Calculated properties

rev-vdW-DF2 predicts that atomic N adsorbed on Ru(0001) precovered with 5.9 CH3 per nm² (1.02 nm² cell) has a shortest bond from adsorbate N to surface Ru of 1.90 Å. PBEsol gives ZnO:Y with compensating cation vacancies, layered hexagonal with the layers fixed flat, cation-site fractions 4.17% Y and 2.08% vacant (no applied stress, one SQS realization with cell contents Zn₄₅Y₂O₄₈) (remark: not checked against measurements) an energy relative to the wurtzite phase of 123.3 meV per formula unit. ωB97M-V/C-PCM//B3LYP-D4 gives the aqueous cleavage of the Si-O bond of Si((CH2)3NH2)(OH)2-OSiH3 (a cluster model of a low-k film or a silane's monolayer) by acid hydrolysis with H3O⁺ (microsolvated by 3 extra waters, 1 mol/L etchant, associative route) (remark: this method missed its lab check) a Gibbs energy of the reactant complex relative to the separated reactants (25 °C) of -42.2 kJ/mol, a Gibbs energy of the first intermediate relative to the separated reactants (adduct, 25 °C) of 14.0 kJ/mol, a Gibbs energy of the second intermediate relative to the separated reactants (adduct, 25 °C) of 59.6 kJ/mol and a Gibbs energy of the product complex relative to the separated reactants (25 °C) of -21.1 kJ/mol. DD-RSH-CAM predicts that a ruthenium interstitial in rhombohedral AlLaO₃ (No. 167) (remark: a lower state may be missing; this method missed its lab check on levels) has a zero phonon line (electron capture at charge +2) of 3.62 eV, a relaxation energy (electron capture at charge +2) of 1.11 eV, a mean phonon energy (electron capture at charge +2) of 75 meV, a lower bound on the Huang Rhys factor (electron capture at charge +2) of 14.8, a classical barrier to nonradiative capture (electron capture at charge +2) of 1.41 eV and an emission peak if radiative (electron capture at charge +2) of 2.51 eV. HSE06-D3(BJ)//r2SCAN+rVV10 gives the etch step (*O)2HfF2 + HF(g) + H2O(g) → (*O)HfF3 + *OH + H2O(g) (HF breaking the Hf-O back bond, with H2O as the proton's relay; once the site has reacted with 1 HF; Hf in place of the reacting Si atom; the site also has a dative bond to *OH) on hydroxylated α-cristobalite SiO₂(101) (4.9 OH/nm², single silanols) (periodic slab with a lateral area of 1.63 nm²) (remark: not checked against measurements; the path runs on past a lower adduct) a reaction energy (from the separated reactants to the separated products) of -0.45 eV, a reaction energy (from the separated reactants to the adsorbed products, before desorption) of -0.96 eV and a desorption energy of the gaseous product of 0.51 eV. RPBE//r2SCAN+rVV10 predicts that the reaction BCl3 → BCl2* + Cl* (dissociative adsorption) on clean platinum (111) surface (1.07 nm² slab cell) (remark: not checked against measurements; its electronic state is in doubt) has an adsorption energy before reaction (negative if bound) of 0.38 eV, a reaction energy (from the separated reactants to the product) of 0.24 eV and a reaction energy (from the separated reactants to the product, at the best site found) of 0.06 eV. transition-state theory with Eckart tunneling on CCSD(T)//ωB97X-D3(BJ) predicts that the gas-phase proton-transfer reaction SiBr₃F + HF → SiBr₂F₂ + HBr (remark: the same calculation in ωB97M-V missed its lab check on rates; its basis overbinds saddles with such heavy atoms, so the barrier is probably too low) has a log10 of the rate constant in cm³ molecule⁻¹ s⁻¹ (100 °C, high-pressure limit) of -30.2, a log10 of the rate constant in cm³ molecule⁻¹ s⁻¹ (200 °C, high-pressure limit) of -26.6, a log10 of the rate constant in cm³ molecule⁻¹ s⁻¹ (300 °C, high-pressure limit) of -24.2 and a log10 of the rate constant in cm³ molecule⁻¹ s⁻¹ (400 °C, high-pressure limit) of -22.6. r2SCAN predicts that an O vacancy with added H near the interface of Al-doped HfO₂/SiO₂ on Si(001) (0.5 Å into the amorphous SiO2 from interface 2, the first interface of SiO2 with HfO2) (remark: one site in one model; this method missed its lab check) has a Si-H bond length (charge state +1) of 1.468 Å, a harmonic Si-H stretch wavenumber (charge state +1) of 2299 cm-1, an anharmonic Si-H stretch wavenumber (charge state +1) of 2236 cm-1, a harmonic Si-D stretch wavenumber (charge state +1) of 1654 cm-1 and an anharmonic Si-D stretch wavenumber (charge state +1) of 1621 cm-1. B2GP-PLYP-D3(BJ)//ωB97X-D3(BJ) gives the gas-phase dissociation Rh(iPr-amd)(C2H4) → Rh(iPr-amd) + C2H4 (iPr-amd: N,N'-diisopropylacetamidinato) (remark: not checked against measurements; a ground state's spin is unsure) a bond dissociation energy at 0 K of 2.17 eV. PBEsol gives (Sc, V) co-doped monoclinic HfO₂ (P21/c) with 6.25% Sc and 6.25% V on the cation sites (no applied stress, one SQS realization with cell contents Hf₂₈Sc₂V₂O₆₄) (remark: not checked against measurements) an energy relative to the polar Pca21 phase of -58.0 meV per formula unit. r2SCAN+rVV10 gives one B atom on free-standing single-layer 1H-MoS₂ bearing one top-face O-for-S substitution (remark: barely checked against measurements; a lower state that displaces an atom of the sheet isn't counted) a binding energy (at its deepest site, against the free atom, positive if bound) of 3.08 eV and an energy relative to an adatom on the pristine sheet (at its deepest site) of -0.29 eV. r2SCAN on HSE06 geometries predicts that a tungsten interstitial in wurtzite GaN (No. 186) (charge +1, spin 1/2, about Cs symmetry, nucleus: Ga with 4 N at 1.89 to 1.98 Å and 1 W at 2.71 Å, 2.71 Å from the atom with the most spin) (remark: the isotropic part lacks core polarization; in a test radical the isotropic part was over 25% off the all-electron value) has an isotropic ⁶⁹Ga hyperfine coupling a of -18.4 MHz and an axial ⁶⁹Ga hyperfine coupling b (A∥ = a + 2b) of 2.45 MHz. RPBE//rev-vdW-DF2 gives the reaction Al(CH3)3F* + WOF3* → Al(CH3)2F* + WO(CH3)F3* on W(110) (remark: a pose with a barely broken bond is lower; a lower path, on which other bonds change too, may exist; further bonds break past the saddle) an activation barrier from the separately adsorbed reactants of 1.68 eV. r2SCAN + T-matrix and Boltzmann transport gives substitutional carbon on the nitrogen site in wurtzite InN (No. 186) (neutral defect, S = 1/2, concentration 1 × 10²⁰ cm⁻³, directionally averaged) (remark: this method missed its lab check; leaves out scattering by the defect's spin or reorientation; rough, as its electronic state depends on the k-points; sensitive to a small gap between the defect's levels) a reduction of the lattice thermal conductivity at 300 K of 52 % and an added thermal resistivity at 300 K of 9.2 m K/kW. r2SCAN molecular dynamics gives the recoil ejection of MoCl from the surface of Cl/Mo(100) at a coverage of 1.3 atoms/nm² (MoCl with its shared ligands kicked outward normal to the surface, its Mo bonded to 9 surface Mo atoms and its Cl atoms making 1 bonds to surface Mo, Mo 2.11 Å under the uppermost atom, 0.79 nm², 0 K, one run at 8.232 eV recoil) a greatest force pulling the MoCl back of 4.13 eV/Å, a rise of the MoCl at the greatest force of 0.62 Å, an angle of its flight from the normal (as the MoCl comes clear) of 38 degrees, a kinetic energy of its lateral motion (as the MoCl comes clear) of 0.18 eV, a kinetic energy of its rotation and vibration (as the MoCl comes clear) of 0.23 eV and a kinetic energy of the slab (as the MoCl comes clear) of 0.35 eV. r2SCAN predicts that polar orthorhombic (Pca21) HfO2 with Sc on 6.25% of the cation sites and H on 3.12% of the anion sites (stress-free, one quasi-random Hf30Sc2O62H2 cell) (remark: not checked against measurements) has a calculated band gap (counting any defect levels) of 4.8 eV. PBEsol predicts that the band of the Ru-C stretch of C bonded to O and Ru (one mode per cell) at the reacting site after the step Ru(dmbd)(CO)3 → Ru(dmbd)(CO)2* + CO (dmbd = 2,3-dimethylbutadiene) on hydroxylated α-Al2O3(0001), with 15.3 bridging OH per nm² (1.4 nm² cell) (remark: such values missed their lab check in r2SCAN+rVV10; the product may have lower forms; less sure, as it couples to atoms that were held) has a harmonic wavenumber of 504 cm-1. transition-state theory on ωB97M(2)//PBE0-D3(BJ) predicts that the gas-phase reaction Rh(Me-amd)(C2H4)2 + H2 → RhH(C2H4)2 + HMe-amd (Me-amd: N,N'-dimethylacetamidinato) (remark: not checked against measurements; the saddle lies below the separated products; oxidative addition wasn't searched) has a log10 of the rate per molecule in s⁻¹ under 100 Pa of the co-reactant (400 °C) of -2.7. r2SCAN gives substitutional carbon on the nitrogen site paired with substitutional scandium on the aluminum site in w-AlN (charge +3, atom: Al with 4 N at 1.81 to 2.34 Å and 1 C at 2.00 Å, 2.0 Å from the defect) a Bader charge of Al (ground state) of 2.38 e and a change in the Bader charge of Al (from the perfect crystal) of -0.02 e. r2SCAN on r2SCAN+rVV10 geometries gives zinc-doped γ-InSe, R3m, with Zn substituting for 6.25% of the In atoms (1.1×10²¹ /cm³) (bulk layered material, dopants in the neutral charge state, periodically repeated, on the site beside 3 Se and 1 In below the midplane of its layer (along z), pristine-host r2SCAN+rVV10 cell, 3m point symmetry, without SOC) (remark: the same calculation in HSE06 missed its lab check; another form is close in energy, and other methods may prefer it; the mass is rough, as the band is strongly mixed) an optical effective mass of the holes of 0.675 m_e and a unscreened plasma energy of 1.47 eV. HISS predicts that arsenic on a lattice site paired with a silicon interstitial in diamond cubic Si (No. 227) (overall spin moment 0 μB when the defect charge is +1, 1 μB when it is 0) (remark: it has rearranged away from the named sites; this method missed its lab check) has a transition level above valence band (+1/0) of 0.46 eV and a transition level below conduction band (+1/0) of 0.95 eV. HSE06 predicts that substitutional aluminum on the zinc site paired with substitutional lithium on the zinc site in GaInO₄Zn (No. 10) (Ga and Zn ordered in rows, charge +1, spin 1/2, about C1 symmetry, nucleus: Li with 4 O at 1.92 to 2.04 Å, part of the defect, 2.01 Å from the atom with the most spin) has a principal ⁷Li hyperfine value (smallest in size) of 2.11 MHz, a principal ⁷Li hyperfine value (middle in size) of -5.30 MHz and a principal ⁷Li hyperfine value (largest in size) of -6.25 MHz. r2SCAN+rVV10 predicts that the reaction Si-C + H2 → Si-H + H-C of one molecule with one Si-C bond in non-crystalline SiCN hydrogenated to 21 at.% H (cell formula Si₄₆N₃₂C₂₆H₂₈) (at one 2.03 Å Si–C bond selected for a low transition-state energy, attacked Si coordinated by 2 N and 2 C, leaving C by 4 Si at 112°, 121° and 131° to that bond) (remark: the glass is a bond-switching model; this glass's gap and easiest reactions may be those of defects) has a zero-point correction to the energy of the molecule beside the bond before it reacts (relative to the free gas and the empty glass) of 0.11 eV and a zero-point correction to the reaction energy (from the free gas and the empty glass) of 0.30 eV. optB88-vdW//rev-vdW-DF2 predicts that the step SiF* → F* + Si* on HfSi(210) (Si termination, axes b < c < a) (remark: the same calculation in rev-vdW-DF2 missed its lab check) has an activation barrier from the adsorbed reactant of 0.17 eV. r2SCAN+rVV10 predicts that the nonpolar orthorhombic Pbcn polymorph of Hf₀.₅Zr₀.₅O₂ at cation fractions of 12.5% Al and 6.25% Mo (no applied stress, one SQS realization with cell contents Hf₁₃Zr₁₃Al₄Mo₂O₆₄) has an effective coordination number of Mo of 5.1, a mean bond length of Mo of 1.871 Å, an effective coordination number of O of 2.7 and a mean bond length of O of 2.035 Å. PBEsol ΔSCF on HSE06 geometries gives an O atom (bonded to 1 O at 1.45 Å and 2 Hf at 2.05 to 2.23 Å; bonded to the added O; 0.9 Å into the amorphous HfO2 from the interface) at interstitial O (charge 0; 1.0 Å into the amorphous HfO2 from the interface) in a stack of a-HfO₂ on a-In₃GaZn₂O₈ (remark: atoms' shifts narrowly missed their lab check; one small model of the interface) a core-level O 1s binding-energy shift (relative to the mean line inside the amorphous HfO2 without the defect) of 1.84 eV, an initial-state part of the O 1s shift (relative to the mean line inside the amorphous HfO2 without the defect) of 1.59 eV and a final-state (screening) part of the O 1s shift (relative to the mean line inside the amorphous HfO2 without the defect) of 0.25 eV. r2SCAN predicts that a regular Si atom (as a self-trapping site) near the interface of nitrided SiO2 on Si(001) (at a depth of 2.8 Å in amorphous SiO₂ from interface 1, with 2 N and 2 O nearest neighbors) (remark: one site in one model; shallow levels aren't counted) has a stable charge across the gap of Si of 0.00 e. CCSD(T)//ωB97X-D3(BJ) gives gaseous SbCl3(OMe2) (name: trichloro(dimethyl ether)antimony) (remark: not checked against measurements) a vertical ionization energy of 9.93 eV, an adiabatic ionization energy of 9.30 eV, a vertical electron affinity of 0.09 eV, an adiabatic electron affinity (the anion is in loosely held pieces) of 1.62 eV and an anion vertical detachment energy (the anion is in loosely held pieces) of 3.67 eV. DD-PBE0 on HSE06 geometries predicts that substitutional titanium on the hafnium site paired with a lithium interstitial in monoclinic HfO₂ (charge 0, spin 1/2, about C1 symmetry, nucleus: Li with 5 O at 1.86 to 2.10 Å, 1 Ti at 2.31 Å and 1 Hf at 2.66 Å, part of the defect, 2.31 Å from the atom with the most spin) has an isotropic ⁷Li hyperfine coupling a of 12.4 MHz, an axial ⁷Li hyperfine coupling b (A∥ = a + 2b) of 3.54 MHz, a quadrupole coupling eQVzz/h of ⁷Li of -0.21 MHz and a net spin on the atom (in its Voronoi cell) of 0.033 electrons. r2SCAN with a full core hole gives an O atom (neighbours Ga at 1.78 Å (which has 5 O), Ga at 1.78 Å (4 O); 3.88 Å from the defect) at an O vacancy (charge 0; the missing O was bonded to 2 In and 2 Ga; nearest metals Ga at 1.0 Å, Ga at 2.2 Å, In at 2.2 Å, In at 2.8 Å and Ga at 3.2 Å) in amorphous In-Ga oxide (In:Ga = 1:5) (1 eV broadening, energy scale calibrated to ZnO's measured peak) (remark: not checked against measurements; a learned potential made the glass) a peak cross-section of the O K-edge absorption (1st of 3 peaks) of 0.93 Mb, a peak cross-section of the O K-edge absorption (2nd of 3 peaks) of 0.92 Mb and a peak cross-section of the O K-edge absorption (3rd of 3 peaks) of 0.44 Mb. r2SCAN predicts that C migration by the interstitial mechanism in TiSi2 (Cmcm) (remark: not checked against measurements) has a migration barrier for diffusion within the (010) plane (without zero-point energy) of 1.72 eV and a migration barrier for diffusion within the (010) plane (with zero-point energy) of 1.68 eV. LDA on r2SCAN+rVV10 geometries predicts that FE Hf₀.₅Zr₀.₅O₂(001) (Pca2_1) between Si-terminated CoSi₂(001) plates with no voltage across them (8 cation planes thick, ordered alloy, fluorite-type CoSi2 strained to fit the film, abrupt single-domain model, polarization counted from cubic fluorite, with 1 O added for each outermost cation at its top interface) (remark: not checked against measurements; the electrode is strained by up to 5.1%; an electrode reconstructed) has a difference between the polarities in the two interfaces' mean electron barrier (polarized up minus down) of -0.15 eV and an energy difference between the polarities (polarized up minus down) of -0.08 J/m².